DFT results

Crystal; Symmetry; System; Functional; Remark; Result
MnWB; P4/mbm; -; HISS; doubtful; bulk modulus B_0 196 GPa
IrCo₈; I4/mmm, #139; 16 GPa; PET-OMat-S (machine-learned potential); -; average volume per atom 10.1 A^3/atom
PuGe2; P6/mmm; -; r²SCAN; "not the ground state; doubtful: the cell isn't fully relaxed"; "density of electronic states g(E) within roughly 0.2 eV on either side of the Fermi level 0.968 states/eV per atom; Fermi velocity averaged over the Fermi surface 2.601 10⁵ m/s; spin polarisation in the vicinity of the Fermi level 53.81 %; G_VRH 6.82 GPa; polycrystalline Young's modulus (Hill) 19.65 GPa; stiffness matrix element C11 102.7 GPa"
ordered TaSnS₃.₅Se₀.₅; P3m1, #156; +1.5% shear, axes [112̄0] and [11̄00]; HSE06; -; density of electronic states g(E) within roughly 0.4 eV on either side of the Fermi level 0.255 states/eV per atom
Cr₃Pd; Pm3̄n, #223; at the lattice parameters of V₃Pd; LDA; doubtful; density of electronic states g(E) within roughly 0.2 eV on either side of the Fermi level 1.603 states/eV per atom
BaSrCuAsO; P1̄, #2; -; r²SCAN; -; directional harmonic mean hole mass ⟨1/m_h*⟩⁻¹ 0.363 mₑ
PtAlIn; P4/nmm; +0.75% uniaxial strain along [100]; HSE06; -; "density of electronic states g(E) within roughly 0.2 eV on either side of the Fermi level 0.339 states/eV per atom; energy relative to the unstrained structure 0.185 meV per atom; uniaxial stress (tension positive) 0.427 GPa"
Ru3Mo2C2N3; R3m; at 16 GPa; r2SCAN+rVV10; -; calculated bandgap 0.00 eV
Ta₂Re; I4/mmm, #139; at the lattice parameters of Ta₂Cr; r2SCAN+rVV10; -; calculated bandgap 0.00 eV
W₂TiMoTe₈; P3m1, #156; -1.6% uniaxial deformation along [11̄00]; r2SCAN+rVV10; -; "density of electronic states g(E) within roughly 0.4 eV on either side of the Fermi level 0.247 states/eV per atom; energy relative to the unstrained structure 2.245 meV per atom; uniaxial stress (tension positive) -1.619 GPa"
CuGePS; R3m; -; PET-OMAD-S (machine-learned potential); -; ΔH_f -0.25 eV/atom
Cs₃ScF₆; Fm3̄m, #225; at the lattice parameters of Rb₃ScF₆; DD-PBE0; -; "calculated E_g^dir 11.18 eV; median optical transition energy 17.52 eV"
Ag₄Cu₅Al₃; P3m1, #156; -; SOGGA; doubtful: it includes the strain energy of another functional's geometry; ΔH_f -0.06 eV/atom
Ca₈Co; Fm3̄m, #225; -; PET-OMat-S (machine-learned potential); -; "polycrystalline longitudinal sound velocity 3.966 km s⁻¹; transverse sound velocity v_t of the polycrystalline aggregate 1.955 km s⁻¹; Debye temperature from elastic wave velocities 194.6 K"
ordered ZnSiAs₁.₅P₀.₅; C2, #5; -; HSE06; -; calculated bandgap 1.81 eV
PtAuAg₂; R3̄m, #166; +1.2% uniaxial deformation along [0001]; r²SCAN; doubtful; energy relative to the unstrained structure 1.009 meV per atom